Formula, Symmetry, Case, Functional, Remark, Result
CsClF, #139, -, HISS, -, me* 2.07 m_e
PbTaSeS, #12, -, DFT-r2SCAN, -, DOS within ~0.4 eV of EF 0.354 states/eV per atom; alloy formation enthalpy from the P63/mmc parent compounds TaPbSe2 and TaPbS2 5.004 meV per atom
AgPt6Ir, #123, -, DFT-PBEsol, -, length of lattice vector a 3.927 Å; c lattice constant 7.807 Å; crystal density 20.29 g/cm3; average nearest-neighbor distance 2.746 Å; average nearest-neighbor distance around Pt (CN = 12) 2.771 Å
Mg8Bi, I4/mmm, "(100) surface, 4.9 Å film", DFT-r2SCAN, doubtful, DOS within ~0.2 eV of EF 0.639 states/eV per atom